{"compound": "ZnO in the NaCl (B1) structure containing 50% calcium on the metal sites", "system": "fully relaxed Zn24Ca24O48 supercell, one special quasi-random structure", "method": "PBEsol", "remark": "the same calculation in r2SCAN+rVV10 missed its lab check", "energy relative to the wurtzite-type (B4) structure [meV per formula unit]": -11.3}
{"compound": "zincblende GaN with 8.33% of the cations replaced by Zn and 8.33% of the anions by O", "system": "fully relaxed Ga44Zn4N44O4 supercell, one special quasi-random structure", "method": "HSE06 on r²SCAN+rVV10 geometries", "remark": "not checked against measurements", "energy relative to the wurtzite-type (B4) structure [meV per formula unit]": 13.1}
{"compound": "Sr-substituted Zn0.67Mg0.33O in the zinc blende structure, with a Sr cation site fraction of 8.33%", "system": "fully relaxed Zn28Mg16Sr4O48 supercell, one special quasi-random structure", "method": "LDA", "remark": "not checked against measurements", "energy relative to the wurtzite-type (B4) structure [meV per formula unit]": 22.4}
{"compound": "AlN, layered hexagonal, buckling suppressed by constraint, In dopant on 16.7% of cation sites", "system": "fully relaxed Al40In8N48 supercell, one special quasi-random structure", "method": "LDA", "remark": "not checked against measurements", "energy relative to the wurtzite-type (B4) structure [meV per formula unit]": 283.1}
{"compound": "Zn0.67Mg0.33O in the NaCl (B1) structure with 2.08% tin on the metal sites and compensating metal vacancies on 2.08% of them", "system": "fully relaxed Zn30Mg16SnO48 supercell, one special quasi-random structure", "method": "r²SCAN+rVV10", "remark": "this method missed its lab check", "energy relative to the wurtzite-type (B4) structure [meV per formula unit]": -23.9}
{"compound": "Dy-substituted GaN in the zinc blende structure, with a Dy cation site fraction of 8.33%", "system": "fully relaxed Ga44Dy4N48 supercell, one special quasi-random structure", "method": "PBEsol", "remark": "not checked against measurements", "energy relative to the wurtzite-type (B4) structure [meV per formula unit]": 21.6}
{"compound": "rock salt Al0.67Sc0.33N with Y on 8.33% of the cation sites", "system": "stress-free, one quasi-random Al28Sc16Y4N48 cell", "method": "HSE06 on r²SCAN+rVV10 geometries", "remark": "the same calculation in r2SCAN+rVV10 missed its lab check", "energy relative to the wurtzite-type (B4) structure [meV per formula unit]": 137.2}
{"compound": "ZnO in the NaCl (B1) structure containing 25% calcium on the metal sites", "system": "fully relaxed Zn36Ca12O48 supercell, one special quasi-random structure", "method": "LDA", "remark": "the same calculation in r2SCAN+rVV10 missed its lab check", "energy relative to the wurtzite-type (B4) structure [meV per formula unit]": 80.4}
{"compound": "AlN, layered hexagonal, buckling suppressed by constraint, In dopant on 8.33% of cation sites", "system": "fully relaxed Al44In4N48 supercell, one special quasi-random structure", "method": "PBEsol", "remark": "not checked against measurements", "energy relative to the wurtzite-type (B4) structure [meV per formula unit]": 233.7}
{"compound": "zinc blende GaN co-doped with 8.33% Ca and 4.17% Ta on the cation sites", "system": "fully relaxed Ga42Ca4Ta2N48 supercell, one special quasi-random structure", "method": "HSE06 on r²SCAN+rVV10 geometries", "remark": "not checked against measurements", "energy relative to the wurtzite-type (B4) structure [meV per formula unit]": 71.7}
{"compound": "layered hexagonal Al0.75Sc0.25N (layers constrained to be planar) co-doped with 4.17% Mg on the cation sublattice and 4.17% O on the anion sublattice", "system": "fully relaxed Al34Sc12Mg2N46O2 supercell, one special quasi-random structure", "method": "LDA", "remark": "not checked against measurements", "energy relative to the wurtzite-type (B4) structure [meV per formula unit]": 64.1}
{"compound": "ZnO, layered hexagonal, buckling suppressed by constraint, Cd dopant on 16.7% of cation sites", "system": "fully relaxed Zn40Cd8O48 supercell, one special quasi-random structure", "method": "PBEsol", "remark": "not checked against measurements", "energy relative to the wurtzite-type (B4) structure [meV per formula unit]": 115.3}
{"compound": "zinc blende GaN with Zn on 12.5% of the cation sites and compensating vacancies on 4.17% of the N sites", "system": "stress-free, one quasi-random Ga42Zn6N46 cell", "method": "HSE06 on r²SCAN+rVV10 geometries", "remark": "not checked against measurements", "energy relative to the wurtzite-type (B4) structure [meV per formula unit]": 37.6}
{"compound": "zinc blende GaN with Er on 25% of the cation sites", "system": "stress-free, one quasi-random Ga36Er12N48 cell", "method": "HSE06 on r²SCAN+rVV10 geometries", "remark": "not checked against measurements", "energy relative to the wurtzite-type (B4) structure [meV per formula unit]": 77.8}
{"compound": "zinc blende Al0.83Sc0.17N with O on 6.25% of the anion sites and compensating vacancies on 2.08% of the cation sites", "system": "stress-free, one quasi-random Al39Sc8N45O3 cell", "method": "PBEsol", "remark": "not checked against measurements", "energy relative to the wurtzite-type (B4) structure [meV per formula unit]": 67.7}
{"compound": "layered hexagonal (held flat) ZnO with Li on 4.17% of the cation sites and In on 4.17% of the cation sites", "system": "stress-free, one quasi-random Zn44Li2In2O48 cell", "method": "LDA", "remark": "not checked against measurements", "energy relative to the wurtzite-type (B4) structure [meV per formula unit]": 103.8}